DFT results

Task: estimate the PBEsol on r2SCAN geometries result for palladium in place of an tantalum atom in amorphous Ta4N5 (mean over sites) (remark: not checked against measurements; a learned potential made the glass).
Answer: substitution energy (against bulk Pd and bulk Ta) 2.18 eV

Q: What does rev-vdW-DF2 give for CH3CH2OH adsorbed on Ru(0001) precovered with 1.3 PhEt per nm² (1.59 nm² cell, PhEt: ethylbenzene)?
A: The net Bader charge on the adsorbate is -0.04 e, the work function change on adsorption is -0.27 eV and the highest harmonic wavenumber of the adsorbate is 3360 cm-1.

Task: estimate the rev-vdW-DF2//r2SCAN+rVV10 result for the etch step *CuCl + *Cl → CuCl2(g) (the Cu is an adatom, and takes Cl from the terrace) on Cu(100) with 1.0 Cl per nm² on its terrace (1.01 nm² cell) (remark: not checked against measurements).
Answer: reaction energy (to the adsorbed products, before desorption) -0.02 eV

Task: estimate the HSE06 on r2SCAN+rVV10 geometries result for vacancy-compensated Ca-doped Pca2₁ ZrO2, Ca on 3.12% of cation sites and vacancies on 1.56% of O sites (clamped to the polar phase's (111) plane at +2% biaxial strain, in its own lowest orientation, one quasi-random Zr31CaO63 cell) (remark: not checked against measurements).
Answer: calculated band gap (counting any defect levels) 5.02 eV

Task: estimate the ωB97X-D3(BJ) result for gaseous GeMe3(OAc)⁺ (doublet, cation of: (acetato)trimethylgermane).
Answer: smallest C-Ge-O angle 81 degrees, largest C-Ge-O angle 148 degrees and O-Ge-O angle 67 degrees

Task: estimate the r2SCAN result for the bcc W(110) / D022 Al3Ti(112) junction (listed from the bottom up, matched at 12:3 surface cells, strained by up to 1.1%, close-packed rows parallel) (remark: an idealized interface).
Answer: interlayer spacing (between the lower W and the upper Al3Ti) 2.25 Å, shortest W-Al distance (between the lower W and the upper Al3Ti) 2.63 Å and shortest W-Ti distance (between the lower W and the upper Al3Ti) 2.66 Å

Task: estimate the r2SCAN result for a Zn atom (bonded to 4 O at 1.87 to 2.14 Å) in amorphous InGaZnO4 generated with a cooling rate of 3 K/ps (defect-free, quenched sample 4) (remark: such values missed their lab check; a learned potential made the glass).
Answer: quadrupole coupling C_Q of ⁶⁷Zn -24.9 MHz and field-gradient asymmetry η 0.47

Task: estimate the LAK result for ε-Cu3Sn (Pmmn) (with the a axis shorter than b) (remark: not checked against measurements).
Answer: product ρλ of resistivity and mean free path (constant mean free path, along a) 9.54 ×10⁻¹⁶ Ω m², product ρλ of resistivity and mean free path (constant mean free path, along b) 9.34 ×10⁻¹⁶ Ω m², product ρλ of resistivity and mean free path (constant mean free path, along c) 10.3 ×10⁻¹⁶ Ω m² and product ρλ of resistivity and mean free path (constant mean free path, averaged over directions) 9.72 ×10⁻¹⁶ Ω m²

Q: What does r2SCAN-D4/SMD//B3LYP-D4 give for the aqueous oxidation of the Si-Si bond of Si(OH)-Si across the dimer of a nine-atom cage cut from Si(100) and capped with H (a cluster model of silicon) by HO2⁻ (3 further explicit waters, etchant at 1 mol/L, multistep oxidation) (remark: this method missed its lab check)?
A: The Gibbs energy of the reactant complex relative to the separated reactants (25 °C) is -26.4 kJ/mol, the Gibbs energy of the first transition state relative to the separated reactants (Si-O forms, 25 °C) is 11.5 kJ/mol, the Gibbs energy of the intermediate relative to the separated reactants (adduct, 25 °C) is -12.3 kJ/mol, the Gibbs energy of the second transition state relative to the separated reactants (Si-O forms, Si-Si breaks, O-O breaks and H transfer, 25 °C) is -18.4 kJ/mol and the Gibbs energy of the product complex relative to the separated reactants (25 °C) is -508.6 kJ/mol.

Q: What does ωB97M-V//r2SCAN+rVV10 give for the reaction [C5H7O2]* + Hf(OiPr)4 → OiPr* + [C5H7O2]Hf(OiPr)3 (Hf(OiPr)4 = tetraisopropoxohafnium) at a full inhibitor layer of acetylacetone (enol) (bound by Hacac + NH2* → C5H7O2* + NH3; 3.4 per nm²) on amorphous Si3N4 with 4.3 NH2 and 4.3 NH per 100 Å² of surface (1.16 nm² cell) (remark: not checked against measurements; crowded by its periodic images; from a constrained structure, not a true saddle; its edge-sharing tetrahedra may be unusually reactive; one patch of a glass that a learned potential made; the slab has a lower form)?
A: The activation barrier (from the adsorbed state) is 5.43 eV.

Q: What does one-shot HSE06 on r2SCAN+rVV10 orbitals and geometries give for an unsupported (101) nanosheet comprising 5 cationic layers of t-HfO2 (P42/nmc) (indexed on a 3.6 × 3.6 × 5.2 Å cell, with 4 H2O taken up on each face per 45 Å² cell) (remark: this method missed its lab check; it may have no barrier to the lower form; some molecules are loosely bound and turn easily; sensitive to the arrangement of H; only metastable; the k-mesh can miss a band edge)?
A: The ionisation energy (from the bulk band edge, face with the higher vacuum level) is 7.20 eV and the ionisation energy (from the bulk band edge, face with the lower vacuum level) is 6.96 eV.

Task: estimate the HSE06 result for Y-doped wurtzite AlN with Y on 41.7% of cation sites (stress-free, one quasi-random Al28Y20N48 cell).
Answer: static permittivity perpendicular to c (at fixed strain) 10.98 and static permittivity along c (at fixed strain) 14.40

Task: estimate the r2SCAN+rVV10 result for SiMeCl3 adsorbed on bare Mo(110) (coverage 0.89 per nm², intact) (remark: at best metastable, as a reacted form is lower in r2SCAN+rVV10).
Answer: shortest bond from adsorbate Cl to surface Mo 2.72 Å, largest change in Si-Cl bond length on adsorption 0.037 Å, largest change in Si-C bond length on adsorption -0.009 Å and largest change in C-H bond length on adsorption 0.006 Å

Task: estimate the r2SCAN+rVV10 result for wurtzite Al0.67Sc0.33N with 4.17% Mg and 4.17% Si on the cation sublattice (stress-free, one quasi-random Al28Sc16Si2Mg2N48 cell).
Answer: effective coordination number of Al 3.9, mean bond length of Al 1.906 Å, effective coordination number of Sc 4.0, mean bond length of Sc 2.071 Å, effective coordination number of Si 3.9 and mean bond length of Si 1.786 Å

Task: estimate the RPBE on r2SCAN+rVV10 geometries result for one Ru atom on free-standing monolayer 1H-MoS2 with O in place of both S atoms of one column (remark: the same calculation in r2SCAN+rVV10 missed its lab check).
Answer: energy relative to the free atom (at the transition state for passing through) 0.98 eV and energy relative to an adatom on the pristine sheet (at the transition state for passing through) 3.24 eV

Q: What does transition-state theory on ωB97M-V//r2SCAN+rVV10 give for the reaction Ru(EtCp)* + H2 → RuH* + EtCpH on methylated amorphous SiO2 (a model of SiOCH), with 2.8 Si-CH3 and 1.4 OH per nm², carrying the product of O-H* + Ru(EtCp)(dmpd) → O-Ru(EtCp)* + Hdmpd (1.45 nm² cell, gas at 10 Pa) (remark: not checked against measurements; a structure isn't fully relaxed; from a constrained structure, not a true saddle; one patch of a glass that a learned potential made; the precursor's own reaction is doubtful; the slab may have a lower form; with estimated vibrations)?
A: The log10 of the net rate per site in s⁻¹, ignoring competing reactions (150 °C) is -34.0, the log10 of the net rate per site in s⁻¹, ignoring competing reactions (250 °C) is -26.0, the log10 of the net rate per site in s⁻¹, ignoring competing reactions (350 °C) is -20.7 and the log10 of the net rate per site in s⁻¹, ignoring competing reactions (450 °C) is -16.8.

Task: estimate the PBEsol result for monoclinic (P21/c) HfO2 with La on 6.25% of the cation sites and Ta on 6.25% of the cation sites (clamped to the polar phase's (001) plane at -2% biaxial strain, in its own lowest orientation, one quasi-random Hf28La2Ta2O64 cell) (remark: not checked against measurements).
Answer: shortest edge of the pseudocubic cell 4.955 Å, middle edge of the pseudocubic cell 5.146 Å and longest edge of the pseudocubic cell 5.392 Å

Task: estimate the PBEsol result for Rh (fcc) sigma-7 (321)[-111] symmetric tilt grain boundary with Si solute (one solute atom per 0.81 nm²) (remark: the same calculation in r2SCAN missed its lab check).
Answer: segregation energy from a substitutional site in bulk Rh (negative if bound) (most stable site) -0.90 eV

Task: estimate the r2SCAN on HSE06 geometries result for the N–C complex (N_O–C_O) in alpha-Al2O3 (charge +2, spin 1/2, about C1 symmetry, nucleus: Al with 5 O at 1.86 to 2.00 Å and 1 N at 1.96 Å, 2.86 Å from the atom with the most spin).
Answer: net spin on the atom (in its Voronoi cell) 0.011 electrons

Q: What does r2SCAN give for Al on Si's site in a stack of amorphous SiO2 between TaN(001) electrodes with 4.0 more O per nm² (2.4 Å from the electrode's outer plane at interface 1, at a site bonded to 4 O, 8.0×10¹³ per cm²) (remark: one site in one model; the defect moves or rebonds away from this site; includes another atom's leaving its site; only its sign was checked against measurements)?
A: The shift of the electron barrier (positive if the effective work function rises) is 0.38 eV.

Task: estimate the rev-vdW-DF2 result for Hf(NH3)Cl4 adsorbed on HfN(100) exposing both Hf and N atoms (remark: the program warned about an electronic state).
Answer: net Bader charge on the adsorbate -0.93 e, work function change on adsorption (one adsorbate per 1.03 nm²) -0.41 eV and highest harmonic wavenumber of the adsorbate 3457 cm-1

Task: estimate the PBEsol at r2SCAN's lattice result for the F–Al complex (F_i–Al_Si) in 4H-SiC (P63mc) (4H polytype, charge 0, Cs symmetry, local vibrational mode: the 2nd highest of 4, mostly of atoms other than the defect's F and Al, in a phonon gap) (remark: its lab check passed, but had no case like this).
Answer: harmonic wavenumber 700 cm-1

Q: What does r2SCAN give for monoclinic (P21/c) ZrO2 with Er on 6.25% of the cation sites and compensating vacancies on 1.56% of the O sites (clamped to the polar phase's (001) plane at 0% biaxial strain, in its own lowest orientation, one quasi-random Zr30Er2O63 cell) (remark: not checked against measurements)?
A: The mean static permittivity (at fixed strain) is 19.7, the static permittivity normal to the film (at fixed strain, with its long axis along the film's normal and its twofold axis in the film's plane) is 16.8, the mean optical permittivity is 4.79, the lowest principal static permittivity (at fixed strain) is 16.5, the middle principal static permittivity (at fixed strain) is 21.0 and the highest principal static permittivity (at fixed strain) is 21.5.

Task: estimate the r2SCAN result for TaN (P-6m2) (WC-type structure, under a constant hydrostatic tension of 2 GPa, in tension along [0001], other stresses relaxed, stress and strain counted from the hydrostatic state).
Answer: true tensile stress (at 1% tensile strain) 7.79 GPa, true tensile stress (at 2.5% tensile strain) 18.8 GPa, true tensile stress (at 5% tensile strain) 35.7 GPa, true tensile stress (at 7.5% tensile strain) 50.7 GPa, true tensile stress (at 10% tensile strain) 64.1 GPa and true tensile stress (at 12.5% tensile strain) 75.8 GPa

Task: estimate the r2SCAN+rVV10 result for ZnEt2 adsorbed on W(110), with half a layer of O in threefold hollows (2×1) (coverage 0.88 per nm², intact) (remark: at best metastable, as a reacted form is lower in r2SCAN+rVV10).
Answer: shortest bond from adsorbate Zn to surface W 2.69 Å, shortest bond from adsorbate C to surface W 2.39 Å, largest change in Zn-C bond length on adsorption 0.230 Å and largest change in C-C bond length on adsorption -0.010 Å

Q: What does HISS give for a single oxygen vacancy flanked by 2 N that substitute for 2 O, near the interface of amorphous Al2O3 on amorphous InGaZnO4 (0.2 Å into the amorphous InGaZnO4 from interface 1) (remark: one site in one model; a metastable level in HSE06; the same calculation in HSE06 missed its lab check)?
A: The transition level above valence band of amorphous InGaZnO4 (+1/0) is 2.55 eV.

Task: estimate the HSE06 result for V_O–N complex near the a-HfO2/a-In2O3 interface (0.0 Å into the amorphous HfO2 from interface 1) (remark: one site in one model; a metastable level; includes a wider rearrangement of the stack; this method missed its lab check).
Answer: transition level above valence band of amorphous In2O3 (+3/+2) 1.85 eV and transition level above valence band of amorphous In2O3 (+2/+1) 1.85 eV

Task: estimate the rev-vdW-DF2 result for the decomposition of adsorbed SiHN(C(CH3)(NCH3))(CH3) to adsorbed N,N'-dimethylacetamidinate and adsorbed SiH over the Co/Si-terminated (100) surface of CoSi (Me-amd: N,N'-dimethylacetamidinate) (remark: not checked against measurements).
Answer: reaction energy (each species adsorbed separately) -0.22 eV

Q: What does PBEsol on HSE06 geometries give for an O interstitial (O_i) in ordered Hf0.5Zr0.5O2 (Pc) (polar orthorhombic phase, Hf and Zr in alternate (001) planes, charge -1, spin 1/2, about C1 symmetry, nucleus: O with 2 Hf at 2.02 to 2.10 Å and 1 Zr at 2.24 Å, 3.92 Å from the atom with the most spin) (remark: this charge is never the stable one)?
A: The isotropic ¹⁷O hyperfine coupling a is -1.59 MHz, the axial ¹⁷O hyperfine coupling b (A∥ = a + 2b) is -4.85 MHz, the quadrupole coupling eQVzz/h of ¹⁷O is 1.67 MHz and the net spin on the atom (in its Voronoi cell) is 0.029 electrons.

Task: estimate the r2SCAN result for an O atom (bonded to 1 In, 1 Ga and 2 Zn at 1.86 to 2.32 Å) in amorphous In-Ga-Zn oxide (In:Ga:Zn = 2:1:3) (defect-free, quenched sample 2) (remark: such values missed their lab check; a learned potential made the glass; the sign means little, as η is near 1).
Answer: quadrupole coupling C_Q of ¹⁷O -2.19 MHz and field-gradient asymmetry η 0.91

Task: estimate the ωB97X-D3(BJ) result for the product complex of the gas-phase ligand exchange Ti(N(CH3)2)4 + Al(CH3)3 → Ti(N(CH3)2)3(CH3) + Al(N(CH3)2)(CH3)2 (singlet).
Answer: Ti-N distance (bond that the reaction breaks) 2.32 Å, Ti-N Mayer bond order (bond that the reaction breaks) 0.35, Al-C distance (bond that the reaction breaks) 3.90 Å, Al-C Mayer bond order (bond that the reaction breaks) 0.00, Ti-C distance (bond that the reaction forms) 2.11 Å and Ti-C Mayer bond order (bond that the reaction forms) 1.26

Q: What does rev-vdW-DF2//r2SCAN+rVV10 give for the removal of one surface atom as H2O(g) on hydroxylated rutile SnO2(110), with 4.7 terminal OH and 4.7 bridging OH per nm², after adsorbing 0.8 HCl per nm² (1.29 nm² cell) (remark: not checked against measurements; an upper bound; sensitive to the slab's thickness)?
A: The removal energy (at the easiest site found, with any ligands taken from the surface) is 0.60 eV.